Calculated properties

Within HISS, an N dangling bond (backed by three Ga) with Se in place of the N near the interface of HfO2 on GaN(0001) (1.2 Å into the GaN from interface 2, the N face, (000-1), of GaN against HfO2) (remark: one site in one model; not checked against measurements) is found to have a passivation reaction energy (negative if exothermic) exchanging atoms with trigonal Se and N2 molecules (Fermi level at mid-gap of GaN) of -0.32 eV.